isolated slab with 8 metal-atom layers built from bulk ferroelectric Pca21 Hf0.5Zr0.5O2 in the (011) orientation, polar axis c, Hf and Zr in alternate planes, with 2 × (F⁻ added on the positive face and O replaced by F on the negative face) per 37 Å² cell by one-shot HSE06 on r2SCAN+rVV10 orbitals and geometries (remark: not checked against measurements; the bare film is only metastable; it may have no barrier to the lower form; only metastable) → ΔIP vs. bare film (bulk VBM reference, mean of both surfaces) -0.17 eV
RuAl (space group No. 221), rhodium atoms randomly occupying ruthenium lattice sites, 6.1 per 100 lattice sites, or 12% of the Ru sites by DFT-PBEsol → crystallographic density D_x 8.07 g cm⁻³, ΔV/V_0 vs. the defect-free crystal with equal site count (uncertainty ≥ 0.5 percentage points) 0.0 %